Computed values

## Ca13Zr2Ir2 in I4/mmm, wavelength: 633, thickness: 10
r2SCAN meta-GGA results
b* value: 21
CIELAB chroma: 21
flat-surface absorptance averaged over the solar spectrum: 40 %
visible light transmittance of a film 10 nm thick: 59 %
bandwidth of hyperbolic dispersion: 0.00 eV
reflectance contrast between polarisations at 633 nm: 2 points

## Cu21OTe16 in Pm, wavelength: 633, thickness: 10
DFT (PBEsol) results
b* value: -8
CIELAB chroma: 9
flat-surface absorptance averaged over the solar spectrum: 51 %
visible light transmittance of a film 10 nm thick: 48 %
bandwidth of hyperbolic dispersion: 0.00 eV
reflectance contrast between polarisations at 633 nm: 3 points

## tetragonal Na$_{2}$Au$_{2}$Zn in I4/mmm, wavelength: 633, thickness: 10
DFT (PBEsol) results
b* value: -7
CIELAB chroma: 17
flat-surface absorptance averaged over the solar spectrum: 28 %
visible light transmittance of a film 10 nm thick: 89 %
bandwidth of hyperbolic dispersion: 1.37 eV
reflectance contrast between polarisations at 633 nm: 51 points

## orthorhombic Pd$_{5}$Te$_{4}$ in Pmm2, wavelength: 633, thickness: 10
r2SCAN meta-GGA results
b* value: 13
CIELAB chroma: 14
flat-surface absorptance averaged over the solar spectrum: 41 %
visible light transmittance of a film 10 nm thick: 44 %
bandwidth of hyperbolic dispersion: 0.00 eV
reflectance contrast between polarisations at 633 nm: 4 points

## rhombohedral Ba$_{9}$Sn$_{5}$Br$_{16}$ in R$\bar{3}$m, wavelength: 555, thickness: 200
r2SCAN meta-GGA results
b* value: 19
CIELAB chroma: 19
flat-surface absorptance averaged over the solar spectrum: 66 %
visible light transmittance of a film 200 nm thick: 3 %
bandwidth of hyperbolic dispersion: 0.37 eV
reflectance contrast between polarisations at 555 nm: 3 points

## Cu5Zn3FeS9 in P31m, wavelength: 555, thickness: 200
r2SCAN meta-GGA results
b* value: 26
CIELAB chroma: 27
flat-surface absorptance averaged over the solar spectrum: 61 %
visible light transmittance of a film 200 nm thick: 0.00 %
bandwidth of hyperbolic dispersion: 0.00 eV
reflectance contrast between polarisations at 555 nm: 7 points

## trigonal AuSbTe$_{4}$ in P$\bar{3}$m1, wavelength: 633, thickness: 10
r2SCAN+D4 results
b* value: 4
CIELAB chroma: 5
flat-surface absorptance averaged over the solar spectrum: 23 %
visible light transmittance of a film 10 nm thick: 25 %
bandwidth of hyperbolic dispersion: 0.00 eV
reflectance contrast between polarisations at 633 nm: 9 points

## Li2PtAl3O6 in R-3m, wavelength: 633, thickness: 10
DFT (PBEsol) results
b* value: -4
CIELAB chroma: 5
flat-surface absorptance averaged over the solar spectrum: 70 %
visible light transmittance of a film 10 nm thick: 79 %
bandwidth of hyperbolic dispersion: 1.06 eV
reflectance contrast between polarisations at 633 nm: 1 points

## cubic FeHf$_{4}$S$_{8}$ in F$\bar{4}$3m, wavelength: 555, thickness: 200
r2SCAN+rVV10 results
b* value: -9
CIELAB chroma: 9
flat-surface absorptance averaged over the solar spectrum: 70 %
visible light transmittance of a film 200 nm thick: 5 %

## monoclinic Ba$_{6}$NiIn$_{2}$ in P2$_{1}$/c, wavelength: 633, thickness: 10
r2SCAN meta-GGA results
b* value: 8
CIELAB chroma: 9
flat-surface absorptance averaged over the solar spectrum: 49 %
visible light transmittance of a film 10 nm thick: 40 %
bandwidth of hyperbolic dispersion: 0.00 eV
reflectance contrast between polarisations at 633 nm: 10 points

## trigonal AgCd$_{7}$Ga$_{27}$Al$_{5}$N$_{32}$ in P3m1, wavelength: 555, thickness: 200
r2SCAN meta-GGA results
b* value: 30
CIELAB chroma: 32
flat-surface absorptance averaged over the solar spectrum: 56 %
visible light transmittance of a film 200 nm thick: 0.00 %
bandwidth of hyperbolic dispersion: 0.25 eV
reflectance contrast between polarisations at 555 nm: 18 points

## tetragonal Ca$_{8}$MnGe in P4/nmm, wavelength: 555, thickness: 10
r2SCAN meta-GGA results
b* value: 6
CIELAB chroma: 7
flat-surface absorptance averaged over the solar spectrum: 42 %
visible light transmittance of a film 10 nm thick: 51 %
bandwidth of hyperbolic dispersion: 0.00 eV
reflectance contrast between polarisations at 555 nm: 8 points